[DFT (r2SCAN)] Be₃WMo₂N₆ (Cm, #8): rigidity modulus = 154 GPa, modulus of elasticity in tension = 383 GPa
[DFT (r2SCAN)] Bi₂SnO₆ (P3̄1c, #163): rigidity modulus = 59 GPa, modulus of elasticity in tension = 153 GPa
[r²SCAN+U] Ni₄CoGeO₈ (F4̄3m, #216): rigidity modulus = 87 GPa, modulus of elasticity in tension = 228 GPa
[DFT (r2SCAN)] Co₄NiGa₅ (P4/m, #83): rigidity modulus = 83 GPa, modulus of elasticity in tension = 217 GPa
[DFT (r2SCAN)] BaNi₂Pd₃ (P6/mmm, #191): rigidity modulus = 45 GPa, modulus of elasticity in tension = 120 GPa
[DFT (r2SCAN)] NiCoSe₄ (P2₁/c, #14): rigidity modulus = 52 GPa, modulus of elasticity in tension = 130 GPa
[DFT (r2SCAN)] InTi₂Se₄ (Fd3̄m, #227): rigidity modulus = 23 GPa, modulus of elasticity in tension = 62 GPa
[DFT (r2SCAN)] WMn₃Al₄Si₄ (C2, #5): rigidity modulus = 102 GPa, modulus of elasticity in tension = 244 GPa
[r²SCAN+rVV10] Be₄P₂Te (P3m1, #156): rigidity modulus = 60 GPa, modulus of elasticity in tension = 144 GPa
[DFT (r2SCAN)] Re₃OsN (Pmm2, #25): rigidity modulus = 233 GPa, modulus of elasticity in tension = 589 GPa
[DFT (r2SCAN)] Lu₂CoRu₃ (R3̄m, #166): rigidity modulus = 48 GPa, modulus of elasticity in tension = 131 GPa
[DFT (r2SCAN)] MgBe₂S₃ (Cc, #9): rigidity modulus = 43 GPa, modulus of elasticity in tension = 110 GPa